Calculated properties

According to r2SCAN, Pd5Se (space group C2/m) has a density of 10.98 g/cm³, an energy above competing phases of 48 meV/atom, a cohesive energy of 3.93 eV/atom and a states at Fermi level of 0.81 per eV per atom.
At the r2SCAN level, V2NiGa (space group F-43m) shows a bulk modulus of 146 GPa.
At the linear response in r2SCAN level, ZrTiC2 (space group R-3m) shows an electron-phonon coupling λ of 0.22.
According to linear response in r2SCAN, In3SnO6 (space group R-3) has an electron-phonon coupling λ of 0.25.
At the r2SCAN level, a (101) slab of Co3Al2B2 (space group Cmmm) shows a surface energy of 1.80 J/m2.
At the r2SCAN level, the (110) surface of Ag2CdSnSe2S2 (space group C2) shows a surface energy of 0.34 J/m2.
At the AMSET without the carriers' screening of phonons (r2SCAN's bands fitted to HSE06's, with spin-orbit coupling) level, CaAl2Sb2O7 (space group R-3) (temperature: 900, bands: hse06, carriers: electrons, doping: 19) shows a Seebeck coefficient with 10¹⁹ electrons per cm³ at 900 K by AMSET of -495 μV/K, a peak power factor with electrons at 900 K by AMSET of 4.7 μW/(cm K²), a peak power factor with electrons at 900 K by AMSET along the best axis of 7.0 μW/(cm K²), a ratio of the best axis's peak power factor with electrons at 900 K by AMSET to the worst axis's at that doping of 134.7 and a peak figure of merit with electrons at 900 K for an assumed lattice of 0.36.
At the r2SCAN+rVV10 level, a (10-3) slab of ZrTiS6 (space group Pm) shows a surface energy of 0.35 J/m2.
At the r2SCAN level, BaPdSn3 (space group I4mm) shows a volume of 27.3 Å³/atom.
At the Boltzmann equation in r2SCAN level, AgCuZnGeTe4 (space group I-4) (temperature: 300) shows a mean lattice thermal conductivity at 300 K by the Boltzmann equation in r2SCAN of 3.69 W/(m K), a lattice thermal conductivity in its worst direction at 300 K by the Boltzmann equation in r2SCAN of 3.51 W/(m K), a ratio of the best direction's lattice thermal conductivity to the worst's at 300 K by the Boltzmann equation in r2SCAN of 1.08 and a mean width of the phonons, as a share of their frequency, in r2SCAN at 300 K of 1.9 %.
According to Ziman's formula (on r2SCAN's electron-phonon coupling, with PBEsol's spin-orbit correction), Th3Ru2Al4 (space group P-62m) (spin-orbit: if heavy) has a rise of the phonon-limited resistivity with temperature at 300 K of 0.350 % per K.
At the G0W0@r2SCAN, with spin-orbit coupling where it matters, at 300 K level, Ag2HgGeSeS3 (space group Pmn21) (start: r²SCAN, carriers: electrons) shows a density-of-states mass of the electrons by G0W0 of 0.13 mₑ.